Q: What does transition-state theory on optB88-vdW//r2SCAN+rVV10 give for MoO2Cl2 adsorbed on a full inhibitor layer of butanethiol (bound by BuSH → C4H9S* + ½ H2; 5.7 per nm²) on bare ruthenium(0001) (1.57 nm² cell, gas at 10 Pa) (remark: not checked against measurements; it binds more strongly between the inhibitors; rates may be too high at low temperature; with estimated vibrations)?
A: The log10 θeq of the intact molecule at 400 °C, neglecting reactions is -7.7.

Q: What does r2SCAN+rVV10//rev-vdW-DF2 give for the reaction Ir(cod)* → Ir* + cod* on Si-terminated IrSi(011) (axes b < a < c) (cod: 1,5-cyclooctadiene) (remark: the same calculation in rev-vdW-DF2 missed its lab check; only an estimate, as no saddle converged)?
A: The transition-state energy relative to the adsorbed reactant is 2.96 eV.

Q: What does ωB97X-D3(BJ) give for the transition state of the gas-phase oxidative addition MoCp2 + H2 → MoH2Cp2 (triplet path)?
A: The absolute value of the imaginary frequency is 359 cm-1, the Hirshfeld fragment charge (first reactant) is 0.09 e and the net spin population (α − β) on the first reactant moiety is 1.96.

Task: estimate the RPBE ΔSCF on r2SCAN+rVV10 geometries result for a surface Ru atom (bonded to 6 Al and 4 Ru, and to 2 C of the adsorbate; 0.2 Å above the adsorbate-free surface's top heavy atom) beside intact adsorbed NiCp2 on bare (110) face of RuAl (coverage 1.00 per nm²) (remark: its lab check passed, but had no case like this; partly dissociated, with a bond stretched by over 18%).
Answer: binding energy offset of the ruthenium 3d5/2 photoemission peak from the substrate's own peak 0.25 eV